First-principles data

Na3LiAu4Br8 (R-3m); r2SCAN meta-GGA; mixing energy relative to LiAuBr$_{2}$ and NaAuBr$_{2}$ in the R$\bar{3}$m structure 4.829 meV per atom